With rev-vdW-DF2, we obtain for the reaction Ir(EtCp)(chd)* → Ir(cyclo[CH2CHCHCHCHCH])(EtCp)* + H* on Ir(211) precovered with 7.7 O per nm² (1.82 nm² cell, chd: 1,3-cyclohexadiene) (remark: this method missed its lab check on clean surfaces' barriers; a lower path may have been missed) an ETS relative to the gas-phase reactant of -1.99 eV.

Calculations on CH3CH2OH* dissociation into CH2CH2OH* + H* on the Rh(111) surface at an acac coverage of 1.9 nm⁻² (1.57 nm² cell, acac: acetylacetonate) with r²SCAN+rVV10//rev-vdW-DF2 (remark: the same calculation in rev-vdW-DF2 missed its lab check on clean surfaces' barriers; any barrier to entering the layer is left out; the slab's lower magnetic state isn't used) yield an ETS relative to the gas-phase reactant of -0.44 eV.

Calculations on the loss of one H atom from adsorbed H2O to the Mo(110) surface, leaving OH* and H*, at a (CH3)3CN precoverage of 2.9 per nm² (periodic surface cell of 1.75 square nanometres) with r²SCAN+rVV10//rev-vdW-DF2 (remark: the same calculation in rev-vdW-DF2 missed its lab check on clean surfaces' barriers; any barrier to entering the layer is left out) yield an ETS relative to the gas-phase reactant of -0.26 eV.

With r²SCAN+rVV10//rev-vdW-DF2, we obtain for the reaction N2H4* → 2 NH2* on Ru(10-15) precovered with 1.2 dmbd per nm² (1.69 nm² cell, dmbd: 2,3-dimethylbutadiene) (remark: the same calculation in rev-vdW-DF2 missed its lab check on clean surfaces' barriers; any barrier to entering the layer is left out) an ETS relative to the gas-phase reactant of -1.51 eV.